Calculated properties

Formula & Space group & Case & Functional & Surface energy per unit area [J/m²] \\
\hline
ZnHgTe$_2$ & P$\bar{4}$m2, tetragonal & (112) face, outermost layer Te, subsurface HgZn & r2SCAN+rVV10 & 0.33 \\
Ga2V2O7 & C2/c & (10-1) surface, ending in 2 O over V (out of GaV), Ga (out of GaV) and O & r2SCAN+U & 0.82 \\
kukharenkoite-(La) (Ba$_2$LaC$_3$O$_9$F) & - & (001) face, outermost layer O, subsurface C & DFT (r2SCAN) & 0.60 \\
In$_5$MgY$_6$ & Cmmm, orthorhombic & (100) face, outermost layer In5MgY6, subsurface In5MgY6 & DFT (r2SCAN) & 0.99 \\
ZnAl2O4 spinel & Fd-3m & (110) surface, ending in half a plane of Al over O & DFT (r2SCAN) & 2.56 \\
ZrCu$_2$Sr$_2$Se$_5$ & C2/m, monoclinic & (31$\bar{1}$) face, outermost layer Cu, subsurface SrSe & DFT (r2SCAN) & 0.39 \\
Al$_2$Au$_3$Sr & Pnma, orthorhombic & (101) face, outermost layer 2 Au, subsurface Sr and 2 Al & DFT (r2SCAN) & 0.99 \\
IrNiLa$_2$O$_6$ & P2$_1$/c, monoclinic & (010) face, outermost layer a half layer of O, subsurface a half layer of O and La & DFT (r2SCAN) & 1.44 \\
SnPtS & Pca2$_1$, orthorhombic & (100) face, outermost layer SnS, subsurface Pt & DFT (r2SCAN) & 1.13 \\
Rh$_5$B$_4$ & P6$_3$/mmc, hexagonal & (10$\bar{1}$0) face, outermost layer Rh (out of Rh$_3$B$_4$), subsurface 2 B (out of Rh$_3$B$_4$), a half layer of Rh, Rh$_3$B$_2$ (out of Rh$_3$B$_4$), Rh$_2$B$_4$ (out of Rh$_3$B$_4$) and 4 Rh & DFT (r2SCAN) & 2.66 \\
Tl$_5$Th$_3$ & Cmcm, orthorhombic & (110) face, outermost layer Tl, subsurface Tl and 2 Th & DFT (r2SCAN) & 1.00 \\
FeV2O4 & I41/a & (110) surface, ending in half a plane of Fe over V2O4 & r2SCAN+U & 1.37 \\